Computed values

1. La₅Ru₂ in C2/c, monoclinic, r2SCAN-optimized geometry with lattice parameters b < c < a: GGA-PBEsol mean Fermi velocity 2.22 ×10⁵ m/s
2. shorted FeCAP made of (001)-oriented Pca21 Hf₀.₅Zr₀.₅O₂ and W(110) electrodes, 8 cation planes thick, ordered alloy, bcc W strained to fit the film, abrupt single-domain model, polarization counted from cubic fluorite, with 1 O removed for each outermost cation at its top interface, polarized toward the top interface: LDA on r²SCAN+rVV10 geometries (remark: not checked against measurements) out-of-plane electric field in the film (negative if it opposes the polarization) -4.3 MV/cm
3. bare GaN(10-10), C atom (in C2H5O; bonded to 3 H and C) of reacted EtOH (split into C2H5O (on Ga) and H (on N)), coverage 1.01 per nm²: r²SCAN+rVV10 (remark: other products may be lower) shortest bond length C-H 1.09 Å, longest bond length C-H 1.11 Å, bond length C-C 1.53 Å, height above the adsorbate-free surface's top heavy atom 2.5 Å
4. monoclinic ZrO₂, point defect C_O, minimum-energy configuration at every charge state: r²SCAN (remark: not checked against measurements) lowest principal value of the elastic dipole (positive if it expands the crystal) (charge -2, Fermi level at the valence band top) 6.2 eV, middle principal value of the elastic dipole (positive if it expands the crystal) (charge -2, Fermi level at the valence band top) 7.0 eV, highest principal value of the elastic dipole (positive if it expands the crystal) (charge -2, Fermi level at the valence band top) 16.1 eV
5. reaction CH₂C(O)CHC(CH)O* + O* → CH₂C(O)CHC(C)O* + OH* on the Ru(0001) surface: RPBE//rev-vdW-DF2 (remark: not checked against measurements) reaction energy (each species adsorbed separately) 0.47 eV
6. amorphous In-Ga-Zn oxide (In:Ga:Zn = 10:1:1), In atom (bonded to 6 O; 2.24 Å from the defect) at an O vacancy (charge +2; the missing O was bonded to 3 In and 1 Zn; nearest metals Zn at 2.1 Å, In at 2.2 Å, In at 2.3 Å, In at 2.3 Å and Ga at 3.4 Å): r²SCAN (remark: not checked against measurements; a learned potential made the glass; without the cell's charged background, about 0.2 eV higher per unit of positive charge; with the core hole its sign may differ) initial-state In 1s binding-energy shift (relative to its element's mean in the defect-free film) -0.08 eV, initial-state In 1s binding-energy shift (relative to the same atom without the defect) 0.25 eV
7. reaction W((CH3)3CN)2(N(CH3)2)2* → W((CH3)3CN)(N(CH3)2)2* + (CH3)3CN* on Si-terminated tetragonal WSi2(112): harmonic transition-state theory on r²SCAN+rVV10//rev-vdW-DF2 (remark: the same calculation in rev-vdW-DF2 missed its lab check on barriers) log10 of the forward rate constant in s⁻¹ (200 °C) -5.8, log10 of the forward rate constant in s⁻¹ (300 °C) -2.7, log10 of the forward rate constant in s⁻¹ (400 °C) -0.6, log10 of the backward rate constant in s⁻¹ (300 °C, per site at unit coverages) -17.3, log10 of the reaction probability per collision from the gas (300 °C) 0.0
8. amorphous InGaZnO₄ quenched at 3 K/ps, In atom (bonded to 5 O at 2.07 to 2.17 Å), quenched sample no. 7, free of defects: r²SCAN with semicore states (remark: such values missed their lab check, which had only other elements; a learned potential made the glass) quadrupole coupling C_Q of ¹¹⁵In -153 MHz
9. pristine W(110), reaction C4H7O* → C3H7* + CO* at a full inhibitor layer of butanoic acid (bound by nPrCOOH → C4H7O* + O* + ½ H2; 4.0 per nm²), 1.48 nm² periodic slab model: transition-state theory on r²SCAN+rVV10 (remark: this method missed its lab check on layers' densities and losses) Arrhenius activation energy of the forward reaction (250 °C) 1.80 eV, log10 of the prefactor of the forward reaction in s⁻¹ (250 °C) 13.1, log10 of the rate constant of the forward reaction in s⁻¹ (250 °C) -4.2, log10 of the forward rate per site in s⁻¹, ignoring the reverse reaction (250 °C) -4.2
10. Rh in Fm-3m, cubic, freestanding [110]-oriented nanowire, 0.63 nm in diameter,, 6 atoms/cell, 300 K, I ∥ wire axis: RPBE on rescaled r²SCAN geometries (remark: not checked against measurements; functionals differ widely on its moments) ballistic conductance (Fermi level shifted by -0.2 eV) 7.77 G₀, ballistic conductance (Fermi level shifted by -0.1 eV) 6.82 G₀, ballistic conductance (Fermi level shifted by +0.1 eV) 6.09 G₀, ballistic conductance (Fermi level shifted by +0.2 eV) 5.94 G₀
11. fluorinated ZnO(10-10) (wurtzite, rearranged, with F) following O → 2 F substitution at 1.5 sites/nm², in-plane supercell area: 1.34 nm2: HSE06//r²SCAN+rVV10 (remark: a rebuilt layer, which a real surface needn't reach) highest occupied level of the slab's upper half (relative to vacuum) -8.73 eV, lowest unoccupied level of the slab's upper half (relative to vacuum) -5.61 eV
12. silicon-rich amorphous SiN:H containing 13 at.% hydrogen (modeled as Si₅₂N₅₆H₁₆), reaction Si-N + H2O → Si-OH + H-N of one molecule with one Si-N bond, at one 1.75 Å bond picked for a low transition state, with the attacked Si bonded to 3 N and 1 Si, and the leaving N to 1 H and 2 Si at angles of 109° and 123° to the bond: rev-vdW-DF2 on r²SCAN+rVV10 geometries (remark: barely checked against measurements; the glass is a bond-switching model; probably about 0.2 eV too low, to judge by coupled cluster on molecules; the attacked bond doesn't fully break) transition-state energy (relative to the free gas and the empty glass) 0.05 eV, activation barrier (from the molecule's lowest state beside the bond) 0.57 eV
13. single layer of Ga₂S₃ adopting an α-In₂Se₃-type lattice, biaxial strain of -4%, optimized from a polar starting geometry, lower metal four-coordinate and upper metal six-coordinate: GGA-PBEsol (remark: not checked against measurements) lattice constant 3.443 Å, thickness between its outer atomic planes 6.06 Å, height of the middle anion above the metals' mean 0.318 Å, out-of-plane 2D polarization (positive upward) -13.75 pC/m, electrostatic potential step (vacuum above minus below) -1.553 V, mean in-plane 2D stress (positive if tensile) -7.05 N/m
14. amorphous In-Ga-Zn oxide (In:Ga:Zn = 1:2:1), Ga atom (neighbours O at 1.87, 1.90, 1.92, 2.01 and 2.02 Å; nearest metal Ga at 2.88 Å; 5.08 Å from the defect) at an O vacancy (charge +1; the missing O was bonded to 1 In, 2 Ga and 1 Zn; nearest metals Ga at 1.8 Å, In at 2.4 Å, Ga at 2.4 Å, Zn at 2.4 Å and Ga at 3.5 Å): HSE06 on r²SCAN geometries (remark: not checked against measurements; a learned potential made the glass; this method's Ga and In couplings were 30 to 70% too small in two measured radicals; the isotropic part lacks core polarization; this form is never the stable one in HSE06) isotropic ⁶⁹Ga hyperfine coupling 44.6 MHz, principal ⁶⁹Ga hyperfine value (smallest in size) 42.8 MHz, principal ⁶⁹Ga hyperfine value (middle in size) 43.0 MHz, principal ⁶⁹Ga hyperfine value (largest in size) 47.9 MHz
15. LiNbO3-type LiTaO₃, point defect C_O: r²SCAN Bader charge of the C atom (defect charge +4) 1.18 e, Bader charge of the C atom (defect charge -2) -1.65 e
16. an antiparallel bilayer of PtS2 in AbC AcB stacking, under a vertical pressure of 1 GPa, sites lettered from the bottom, anions in capitals: DFT-LDA (remark: not checked against measurements) interlayer spacing between the facing atomic planes 2.532 Å, electrostatic potential step (vacuum above minus below) 155.7 mV, interlayer shear mode of rigid layers 25.5 cm-1, interlayer breathing mode of rigid layers 40.2 cm-1, mean electrostatic potential at the upper layer's atoms minus the lower's 144.6 mV